First-principles data

* La2BiO2 in I4/mmm: r2SCAN+rVV10 density 7.39 g/cm³, energy above competing phases -104 meV/atom, cohesive energy 6.30 eV/atom, states at Fermi level 0.15 per eV per atom
* PrNiGe in Pnma: r²SCAN density 7.77 g/cm³, energy above competing phases 56 meV/atom, states at Fermi level 0.90 per eV per atom
* cubic perovskite strontium cobaltate in Pm-3m: r2SCAN+U density 5.77 g/cm³, energy above competing phases 82 meV/atom, states at Fermi level 0.22 per eV per atom; vs measured: density = 5.605 g/cm³ (perovskite, from unit-cell volume)
* Sr2CrNpO6 in I4/m: r2SCAN+U density 6.94 g/cm³, energy above competing phases -3 meV/atom
* W2MoC3 in P-62m: r²SCAN density 13.31 g/cm³, energy above competing phases 0 meV/atom, cohesive energy 7.57 eV/atom, states at Fermi level 0.16 per eV per atom
* YTh3Ni8 in Fmmm: r²SCAN density 9.73 g/cm³, energy above competing phases 35 meV/atom, cohesive energy 5.29 eV/atom, states at Fermi level 1.03 per eV per atom
* ScRuSi in Pnma: PBEsol density 6.15 g/cm³, states at Fermi level 0.84 per eV per atom
* YAgTe2 in P3m1: r²SCAN density 5.87 g/cm³, energy above competing phases 20 meV/atom, cohesive energy 3.96 eV/atom; vs measured: density = 6.6 g/cm³ (trigonal, CuScS2 type, X-ray)
* LiPmF4 in I41/a: r²SCAN density 4.94 g/cm³, energy above competing phases 19 meV/atom
* CsLa2Au3Si3 in P-6m2: PBE density 7.59 g/cm³, energy above competing phases 46 meV/atom, cohesive energy 4.17 eV/atom, states at Fermi level 0.54 per eV per atom
* zinc difluoride in I-42d: r²SCAN density 2.44 g/cm³, cohesive energy 3.47 eV/atom; vs measured: ZnF2 (P42/mnm): cohesive energy = 3.63 eV per atom (heats of formation); ZnF2 (tetragonal, P42/mnm): density = 4.9 g/cm³
* Re3Ge3As4 in Im-3m: r²SCAN density 10.56 g/cm³, cohesive energy 4.57 eV/atom, states at Fermi level 0.31 per eV per atom
* Nd3Cu4Ge4 in Immm: r²SCAN density 7.87 g/cm³, energy above competing phases 15 meV/atom, states at Fermi level 0.21 per eV per atom
* BaY4In3Sn2 in P4/mmm: PBE density 6.20 g/cm³, cohesive energy 3.74 eV/atom, states at Fermi level 0.56 per eV per atom
* GeTe in Pnma: r2SCAN+D4 density 5.79 g/cm³, energy above competing phases 47 meV/atom; vs measured: GeTe (R3m): density = 6.14 g/cm³
* V6Au2Al2C3 in P-3m1: r²SCAN density 8.09 g/cm³, energy above competing phases 28 meV/atom, cohesive energy 5.49 eV/atom, states at Fermi level 0.60 per eV per atom